Relaxed structures from a DFT study of IrCl(CO)3 adsorbed on Ir(111) precovered with 15.5 Zn per nm²

They can include metastable forms and reference structures, such as a clean host or a free molecule. Learned potentials proposed many of the starting structures, and made any amorphous part.

A slab (C3ClIr97O3Zn16), relaxed in rev-vdW-DF2 with the first 64 atoms held:
120
Lattice="10.9144 0 0 -5.4572 9.4522 0 0 0 35" pbc="T T F"
Ir 1.364 0.788 6
Ir 4.093 0.788 6
Ir 6.822 0.788 6
Ir 9.55 0.788 6
Ir 0 3.151 6
Ir 2.729 3.151 6
Ir 5.457 3.151 6
Ir 8.186 3.151 6
Ir -1.364 5.514 6
Ir 1.364 5.514 6
Ir 4.093 5.514 6
Ir 6.822 5.514 6
Ir -2.729 7.877 6
Ir 0 7.877 6
Ir 2.729 7.877 6
Ir 5.457 7.877 6
Ir 0 0 8.228
Ir 2.729 0 8.228
Ir 5.457 0 8.228
Ir 8.186 0 8.228
Ir -1.364 2.363 8.228
Ir 1.364 2.363 8.228
Ir 4.093 2.363 8.228
Ir 6.822 2.363 8.228
Ir -2.729 4.726 8.228
Ir 0 4.726 8.228
Ir 2.729 4.726 8.228
Ir 5.457 4.726 8.228
Ir -4.093 7.089 8.228
Ir -1.364 7.089 8.228
Ir 1.364 7.089 8.228
Ir 4.093 7.089 8.228
Ir 0 1.575 10.456
Ir 2.729 1.575 10.456
Ir 5.457 1.575 10.456
Ir 8.186 1.575 10.456
Ir -1.364 3.938 10.456
Ir 1.364 3.938 10.456
Ir 4.093 3.938 10.456
Ir 6.822 3.938 10.456
Ir -2.729 6.301 10.456
Ir 0 6.301 10.456
Ir 2.729 6.301 10.456
Ir 5.457 6.301 10.456
Ir -4.093 8.665 10.456
Ir -1.364 8.665 10.456
Ir 1.364 8.665 10.456
Ir 4.093 8.665 10.456
Ir 1.364 0.788 12.684
Ir 4.093 0.788 12.684
Ir 6.822 0.788 12.684
Ir 9.55 0.788 12.684
Ir 0 3.151 12.684
Ir 2.729 3.151 12.684
Ir 5.457 3.151 12.684
Ir 8.186 3.151 12.684
Ir -1.364 5.514 12.684
Ir 1.364 5.514 12.684
Ir 4.093 5.514 12.684
Ir 6.822 5.514 12.684
Ir -2.729 7.877 12.684
Ir 0 7.877 12.684
Ir 2.729 7.877 12.684
Ir 5.457 7.877 12.684
Ir -1.362 2.36 14.892
Ir 1.371 2.36 14.885
Ir 4.096 2.367 14.893
Ir 6.825 2.366 14.899
Ir -2.726 4.724 14.898
Ir 0.004 4.726 14.892
Ir 2.735 4.729 14.909
Ir 5.46 4.727 14.901
Ir -1.365 7.084 14.899
Ir 1.378 7.084 14.908
Ir 4.095 7.088 14.915
Ir 6.822 7.086 14.901
Ir -2.731 9.447 14.893
Ir 0.01 9.446 14.888
Ir 2.74 9.443 14.908
Ir 5.458 9.444 14.909
Ir 0.014 1.579 17.106
Ir 2.738 1.57 17.106
Ir 5.463 1.564 17.099
Ir 8.196 1.574 17.113
Ir -1.352 3.931 17.119
Ir 1.368 3.925 17.106
Ir 4.105 3.925 17.13
Ir 6.83 3.932 17.129
Ir -2.719 6.298 17.129
Ir 0.006 6.293 17.113
Ir 5.469 6.295 17.128
Ir -4.076 8.661 17.13
Ir -1.352 8.665 17.099
Ir 1.362 8.666 17.13
Ir 2.74 6.291 17.175
Ir 4.107 8.66 17.174
Zn 1.385 0.805 19.298
Zn 4.095 0.786 19.311
Zn 6.81 0.814 19.294
Zn 9.585 0.84 19.284
Zn 0.007 3.146 19.323
Zn 2.724 3.124 19.298
Zn 5.469 3.082 19.287
Zn 8.201 3.142 19.307
Zn 4.121 5.441 19.322
Zn -1.349 5.506 19.307
Zn 1.336 5.457 19.284
Zn 6.841 5.503 19.298
Zn -2.663 7.901 19.287
Zn -0.029 7.874 19.293
Zn 2.675 7.909 19.283
Zn 5.533 7.89 19.322
Ir 5.194 6.454 21.683
Cl 3.04 7.686 21.657
C 6.792 5.541 22.015
C 4.143 4.997 22.394
C 5.913 8.098 22.395
O 7.722 5.01 22.451
O 3.513 4.157 22.868
O -4.599 9.068 22.87

A slab (C3ClIr97O3Zn16), relaxed in rev-vdW-DF2 with the first 64 atoms held:
120
Lattice="10.9144 0 0 -5.4572 9.4522 0 0 0 35" pbc="T T F"
Ir 1.364 0.788 6
Ir 4.093 0.788 6
Ir 6.822 0.788 6
Ir 9.55 0.788 6
Ir 0 3.151 6
Ir 2.729 3.151 6
Ir 5.457 3.151 6
Ir 8.186 3.151 6
Ir -1.364 5.514 6
Ir 1.364 5.514 6
Ir 4.093 5.514 6
Ir 6.822 5.514 6
Ir -2.729 7.877 6
Ir 0 7.877 6
Ir 2.729 7.877 6
Ir 5.457 7.877 6
Ir 0 0 8.228
Ir 2.729 0 8.228
Ir 5.457 0 8.228
Ir 8.186 0 8.228
Ir -1.364 2.363 8.228
Ir 1.364 2.363 8.228
Ir 4.093 2.363 8.228
Ir 6.822 2.363 8.228
Ir -2.729 4.726 8.228
Ir 0 4.726 8.228
Ir 2.729 4.726 8.228
Ir 5.457 4.726 8.228
Ir -4.093 7.089 8.228
Ir -1.364 7.089 8.228
Ir 1.364 7.089 8.228
Ir 4.093 7.089 8.228
Ir 0 1.575 10.456
Ir 2.729 1.575 10.456
Ir 5.457 1.575 10.456
Ir 8.186 1.575 10.456
Ir -1.364 3.938 10.456
Ir 1.364 3.938 10.456
Ir 4.093 3.938 10.456
Ir 6.822 3.938 10.456
Ir -2.729 6.301 10.456
Ir 0 6.301 10.456
Ir 2.729 6.301 10.456
Ir 5.457 6.301 10.456
Ir -4.093 8.665 10.456
Ir -1.364 8.665 10.456
Ir 1.364 8.665 10.456
Ir 4.093 8.665 10.456
Ir 1.364 0.788 12.684
Ir 4.093 0.788 12.684
Ir 6.822 0.788 12.684
Ir 9.55 0.788 12.684
Ir 0 3.151 12.684
Ir 2.729 3.151 12.684
Ir 5.457 3.151 12.684
Ir 8.186 3.151 12.684
Ir -1.364 5.514 12.684
Ir 1.364 5.514 12.684
Ir 4.093 5.514 12.684
Ir 6.822 5.514 12.684
Ir -2.729 7.877 12.684
Ir 0 7.877 12.684
Ir 2.729 7.877 12.684
Ir 5.457 7.877 12.684
Ir 8.19 0.005 14.888
Ir -1.363 2.37 14.908
Ir 1.366 2.359 14.892
Ir 4.098 2.36 14.892
Ir 6.828 2.37 14.909
Ir -2.724 4.721 14.915
Ir -0.001 4.721 14.908
Ir 2.733 4.726 14.887
Ir 5.467 4.722 14.91
Ir -4.086 7.083 14.901
Ir -1.362 7.083 14.9
Ir 1.363 7.082 14.891
Ir 4.103 7.082 14.893
Ir -5.449 9.447 14.899
Ir -2.724 9.448 14.898
Ir -0.001 9.448 14.9
Ir 0.015 1.566 17.113
Ir 2.739 1.571 17.119
Ir 5.463 1.567 17.111
Ir 8.196 1.556 17.129
Ir 1.384 3.932 17.105
Ir 4.094 3.932 17.106
Ir -2.718 6.298 17.127
Ir 0.014 6.301 17.128
Ir 2.739 6.296 17.108
Ir 5.463 6.301 17.129
Ir -4.085 8.658 17.128
Ir -1.351 8.657 17.131
Ir 1.381 8.658 17.098
Ir 4.096 8.658 17.098
Ir -1.35 3.936 17.176
Ir 6.829 3.935 17.178
Zn 6.816 0.744 19.294
Zn 9.575 0.746 19.293
Zn 1.374 0.786 19.307
Zn 4.106 0.786 19.307
Zn 0.072 3.136 19.282
Zn 2.739 3.141 19.321
Zn 5.405 3.134 19.282
Zn 8.197 3.07 19.284
Zn 1.398 5.506 19.297
Zn 4.078 5.506 19.297
Zn -1.305 5.557 19.322
Zn 6.785 5.556 19.321
Zn -2.717 7.881 19.3
Zn 0.067 7.903 19.288
Zn 2.739 7.864 19.312
Zn 5.414 7.904 19.285
Cl 8.196 3.501 21.654
Ir -2.719 5.985 21.681
C -2.716 7.826 22.015
C -0.935 5.791 22.396
C 6.411 5.794 22.395
O -2.714 8.895 22.457
O 0.106 5.657 22.869
O 5.368 5.665 22.867

A slab (C3ClIr97O3Zn16), relaxed in rev-vdW-DF2 with the first 64 atoms held:
120
Lattice="10.9144 0 0 -5.4572 9.4522 0 0 0 35" pbc="T T F"
Ir 1.364 0.788 6
Ir 4.093 0.788 6
Ir 6.822 0.788 6
Ir 9.55 0.788 6
Ir 0 3.151 6
Ir 2.729 3.151 6
Ir 5.457 3.151 6
Ir 8.186 3.151 6
Ir -1.364 5.514 6
Ir 1.364 5.514 6
Ir 4.093 5.514 6
Ir 6.822 5.514 6
Ir -2.729 7.877 6
Ir 0 7.877 6
Ir 2.729 7.877 6
Ir 5.457 7.877 6
Ir 0 0 8.228
Ir 2.729 0 8.228
Ir 5.457 0 8.228
Ir 8.186 0 8.228
Ir -1.364 2.363 8.228
Ir 1.364 2.363 8.228
Ir 4.093 2.363 8.228
Ir 6.822 2.363 8.228
Ir -2.729 4.726 8.228
Ir 0 4.726 8.228
Ir 2.729 4.726 8.228
Ir 5.457 4.726 8.228
Ir -4.093 7.089 8.228
Ir -1.364 7.089 8.228
Ir 1.364 7.089 8.228
Ir 4.093 7.089 8.228
Ir 0 1.575 10.456
Ir 2.729 1.575 10.456
Ir 5.457 1.575 10.456
Ir 8.186 1.575 10.456
Ir -1.364 3.938 10.456
Ir 1.364 3.938 10.456
Ir 4.093 3.938 10.456
Ir 6.822 3.938 10.456
Ir -2.729 6.301 10.456
Ir 0 6.301 10.456
Ir 2.729 6.301 10.456
Ir 5.457 6.301 10.456
Ir -4.093 8.665 10.456
Ir -1.364 8.665 10.456
Ir 1.364 8.665 10.456
Ir 4.093 8.665 10.456
Ir 1.364 0.788 12.684
Ir 4.093 0.788 12.684
Ir 6.822 0.788 12.684
Ir 9.55 0.788 12.684
Ir 0 3.151 12.684
Ir 2.729 3.151 12.684
Ir 5.457 3.151 12.684
Ir 8.186 3.151 12.684
Ir -1.364 5.514 12.684
Ir 1.364 5.514 12.684
Ir 4.093 5.514 12.684
Ir 6.822 5.514 12.684
Ir -2.729 7.877 12.684
Ir 0 7.877 12.684
Ir 2.729 7.877 12.684
Ir 5.457 7.877 12.684
Ir 2.735 0 14.901
Ir 5.464 0.003 14.91
Ir 8.187 -0.001 14.903
Ir 1.374 2.36 14.893
Ir 4.102 2.358 14.919
Ir 6.822 2.356 14.91
Ir 9.547 2.358 14.9
Ir 0.01 4.72 14.885
Ir 2.736 4.72 14.893
Ir 5.46 4.721 14.901
Ir 8.182 4.719 14.901
Ir -4.087 7.086 14.893
Ir -1.36 7.096 14.901
Ir 1.367 7.094 14.9
Ir 4.097 7.087 14.89
Ir -5.453 9.45 14.89
Ir 0.011 1.571 17.1
Ir 2.732 1.569 17.137
Ir 8.203 1.573 17.144
Ir -1.348 3.939 17.107
Ir 1.369 3.936 17.11
Ir 4.1 3.939 17.137
Ir 6.83 3.936 17.134
Ir -2.718 6.295 17.117
Ir 0.008 6.287 17.107
Ir 2.738 6.294 17.1
Ir 5.469 6.3 17.111
Ir -4.086 8.656 17.111
Ir -1.358 8.658 17.134
Ir 1.375 8.65 17.144
Ir 4.11 8.655 17.116
Ir 5.465 1.571 17.177
Zn 6.893 0.746 19.282
Zn 1.333 0.764 19.283
Zn 4.051 0.784 19.338
Zn 9.608 0.782 19.291
Zn 0.013 3.144 19.303
Zn 2.727 3.152 19.286
Zn 5.439 3.189 19.338
Zn 8.239 3.194 19.283
Zn -1.347 5.504 19.316
Zn 1.377 5.506 19.303
Zn 6.843 5.525 19.305
Zn 4.098 5.552 19.283
Zn -0.011 7.81 19.283
Zn 2.762 7.829 19.291
Zn -2.728 7.853 19.305
Zn 5.477 7.865 19.325
Cl 6.654 0.886 21.688
Ir 4.516 2.118 21.759
C 2.931 3.031 22.126
C 3.774 0.46 22.409
C 5.58 3.591 22.41
O 1.994 3.57 22.534
O 6.222 4.436 22.858
O -2.093 8.932 22.857

A slab (C3ClIr97O3Zn16), relaxed in rev-vdW-DF2 with the first 64 atoms held:
120
Lattice="10.9144 0 0 -5.4572 9.4522 0 0 0 35" pbc="T T F"
Ir 1.364 0.788 6
Ir 4.093 0.788 6
Ir 6.822 0.788 6
Ir 9.55 0.788 6
Ir 0 3.151 6
Ir 2.729 3.151 6
Ir 5.457 3.151 6
Ir 8.186 3.151 6
Ir -1.364 5.514 6
Ir 1.364 5.514 6
Ir 4.093 5.514 6
Ir 6.822 5.514 6
Ir -2.729 7.877 6
Ir 0 7.877 6
Ir 2.729 7.877 6
Ir 5.457 7.877 6
Ir 0 0 8.228
Ir 2.729 0 8.228
Ir 5.457 0 8.228
Ir 8.186 0 8.228
Ir -1.364 2.363 8.228
Ir 1.364 2.363 8.228
Ir 4.093 2.363 8.228
Ir 6.822 2.363 8.228
Ir -2.729 4.726 8.228
Ir 0 4.726 8.228
Ir 2.729 4.726 8.228
Ir 5.457 4.726 8.228
Ir -4.093 7.089 8.228
Ir -1.364 7.089 8.228
Ir 1.364 7.089 8.228
Ir 4.093 7.089 8.228
Ir 0 1.575 10.456
Ir 2.729 1.575 10.456
Ir 5.457 1.575 10.456
Ir 8.186 1.575 10.456
Ir -1.364 3.938 10.456
Ir 1.364 3.938 10.456
Ir 4.093 3.938 10.456
Ir 6.822 3.938 10.456
Ir -2.729 6.301 10.456
Ir 0 6.301 10.456
Ir 2.729 6.301 10.456
Ir 5.457 6.301 10.456
Ir -4.093 8.665 10.456
Ir -1.364 8.665 10.456
Ir 1.364 8.665 10.456
Ir 4.093 8.665 10.456
Ir 1.364 0.788 12.684
Ir 4.093 0.788 12.684
Ir 6.822 0.788 12.684
Ir 9.55 0.788 12.684
Ir 0 3.151 12.684
Ir 2.729 3.151 12.684
Ir 5.457 3.151 12.684
Ir 8.186 3.151 12.684
Ir -1.364 5.514 12.684
Ir 1.364 5.514 12.684
Ir 4.093 5.514 12.684
Ir 6.822 5.514 12.684
Ir -2.729 7.877 12.684
Ir 0 7.877 12.684
Ir 2.729 7.877 12.684
Ir 5.457 7.877 12.684
Ir -1.356 2.356 14.901
Ir 1.368 2.357 14.901
Ir 4.092 2.355 14.902
Ir 6.825 2.367 14.887
Ir -2.725 4.73 14.892
Ir 0.004 4.724 14.89
Ir 2.732 4.724 14.889
Ir 5.463 4.729 14.891
Ir -4.087 7.092 14.919
Ir -1.364 7.086 14.9
Ir 1.368 7.089 14.892
Ir 4.101 7.087 14.9
Ir -5.448 9.447 14.91
Ir -2.73 9.448 14.912
Ir -0.005 9.445 14.903
Ir 2.741 9.445 14.903
Ir 0.003 1.575 17.142
Ir 2.746 1.574 17.144
Ir 5.476 1.573 17.106
Ir 8.188 1.573 17.108
Ir -1.355 3.933 17.101
Ir 1.375 3.939 17.115
Ir 4.103 3.934 17.098
Ir 6.832 3.926 17.109
Ir -2.715 6.29 17.137
Ir 0.015 6.294 17.111
Ir 2.733 6.295 17.11
Ir 5.462 6.29 17.137
Ir -1.352 8.655 17.136
Ir 1.375 8.659 17.119
Ir 4.102 8.655 17.134
Ir -4.083 8.655 17.179
Zn 4.165 0.796 19.282
Zn 6.832 0.789 19.315
Zn 9.5 0.793 19.282
Zn 1.373 0.854 19.282
Zn 5.468 3.148 19.301
Zn 8.196 3.148 19.301
Zn -0.011 3.185 19.292
Zn 2.763 3.186 19.294
Zn -1.316 5.479 19.281
Zn 1.376 5.516 19.325
Zn 4.065 5.478 19.283
Zn 6.831 5.495 19.29
Zn -2.696 7.821 19.335
Zn 5.444 7.818 19.338
Zn 0.031 7.869 19.304
Zn 2.721 7.868 19.305
Cl 1.371 0.537 21.683
Ir -4.078 7.519 21.751
C 6.844 5.69 22.121
C -2.271 7.712 22.401
C 5.029 7.698 22.402
O 6.85 4.609 22.531
O 3.974 7.833 22.845
O -1.216 7.853 22.843

A slab (C3ClIr97O3Zn16), relaxed in rev-vdW-DF2 with the first 64 atoms held:
120
Lattice="10.9144 0 0 -5.4572 9.4522 0 0 0 35" pbc="T T F"
Ir 1.364 0.788 6
Ir 4.093 0.788 6
Ir 6.822 0.788 6
Ir 9.55 0.788 6
Ir 0 3.151 6
Ir 2.729 3.151 6
Ir 5.457 3.151 6
Ir 8.186 3.151 6
Ir -1.364 5.514 6
Ir 1.364 5.514 6
Ir 4.093 5.514 6
Ir 6.822 5.514 6
Ir -2.729 7.877 6
Ir 0 7.877 6
Ir 2.729 7.877 6
Ir 5.457 7.877 6
Ir 0 0 8.228
Ir 2.729 0 8.228
Ir 5.457 0 8.228
Ir 8.186 0 8.228
Ir -1.364 2.363 8.228
Ir 1.364 2.363 8.228
Ir 4.093 2.363 8.228
Ir 6.822 2.363 8.228
Ir -2.729 4.726 8.228
Ir 0 4.726 8.228
Ir 2.729 4.726 8.228
Ir 5.457 4.726 8.228
Ir -4.093 7.089 8.228
Ir -1.364 7.089 8.228
Ir 1.364 7.089 8.228
Ir 4.093 7.089 8.228
Ir 0 1.575 10.456
Ir 2.729 1.575 10.456
Ir 5.457 1.575 10.456
Ir 8.186 1.575 10.456
Ir -1.364 3.938 10.456
Ir 1.364 3.938 10.456
Ir 4.093 3.938 10.456
Ir 6.822 3.938 10.456
Ir -2.729 6.301 10.456
Ir 0 6.301 10.456
Ir 2.729 6.301 10.456
Ir 5.457 6.301 10.456
Ir -4.093 8.665 10.456
Ir -1.364 8.665 10.456
Ir 1.364 8.665 10.456
Ir 4.093 8.665 10.456
Ir 1.364 0.788 12.684
Ir 4.093 0.788 12.684
Ir 6.822 0.788 12.684
Ir 9.55 0.788 12.684
Ir 0 3.151 12.684
Ir 2.729 3.151 12.684
Ir 5.457 3.151 12.684
Ir 8.186 3.151 12.684
Ir -1.364 5.514 12.684
Ir 1.364 5.514 12.684
Ir 4.093 5.514 12.684
Ir 6.822 5.514 12.684
Ir -2.729 7.877 12.684
Ir 0 7.877 12.684
Ir 2.729 7.877 12.684
Ir 5.457 7.877 12.684
Ir 0.006 0.003 14.891
Ir 2.732 0.004 14.891
Ir -1.356 2.361 14.9
Ir 1.37 2.366 14.919
Ir 4.094 2.36 14.9
Ir 6.826 2.363 14.892
Ir -2.716 4.719 14.903
Ir 0.01 4.721 14.91
Ir 2.727 4.722 14.912
Ir 5.453 4.719 14.902
Ir -4.09 7.093 14.887
Ir -1.356 7.082 14.901
Ir 1.368 7.083 14.901
Ir 4.092 7.081 14.902
Ir 0.004 9.45 14.89
Ir 2.732 9.45 14.889
Ir 0.005 1.564 17.138
Ir 2.742 1.564 17.136
Ir 5.472 1.568 17.111
Ir 8.191 1.569 17.11
Ir -1.355 3.929 17.134
Ir 4.105 3.929 17.136
Ir 6.832 3.933 17.119
Ir -2.726 6.299 17.108
Ir 0.003 6.301 17.142
Ir 2.746 6.3 17.145
Ir 5.476 6.299 17.106
Ir -4.083 8.653 17.109
Ir -1.355 8.659 17.101
Ir 1.375 8.665 17.115
Ir 4.104 8.66 17.099
Ir 1.374 3.929 17.179
Zn 1.374 0.769 19.29
Zn 4.141 0.753 19.281
Zn 6.833 0.79 19.325
Zn 9.522 0.754 19.283
Zn -0.013 3.093 19.338
Zn 2.761 3.094 19.335
Zn 5.488 3.143 19.304
Zn 8.178 3.143 19.305
Zn -1.414 5.52 19.282
Zn 4.166 5.522 19.282
Zn 6.833 5.515 19.315
Zn 1.372 5.58 19.283
Zn -2.719 7.875 19.302
Zn -0.011 7.911 19.292
Zn 2.763 7.913 19.294
Zn 5.468 7.875 19.301
Cl 1.394 5.268 21.685
Ir 1.379 2.799 21.753
C 1.367 0.97 22.123
C -0.428 2.996 22.402
C 3.188 2.975 22.402
O -4.097 9.342 22.533
O -1.482 3.141 22.843
O 4.244 3.105 22.843
